| formula | space group | theory | result |
|---|---|---|---|
| HfSnSe3 | P21/m, No. 11 | r2SCAN+rVV10 | hole DOS mass mdh 0.79 m₀; Nv at room temperature 1.7e+19 cm^-3; energy separation ΔE to the next valence band 0.80 eV |
| CuMnAm2O6 | P21/c, No. 14 | r2SCAN+U | mean atomic volume 12 Å3/atom |
| MnCoZn | P3m1 | DFT (r2SCAN) | ΔEf 0.0 eV per atom |
| CrF3·9H2O | R3, No. 146 | r2SCAN+U+rVV10 | shear modulus 5.4 GPa; elastic modulus (E) 15.3 GPa; Poisson coefficient 0.43; ρ 1.69 g/cc; bulk modulus under hydrostatic loading 33.1 GPa; universal elastic anisotropy index 2.1 |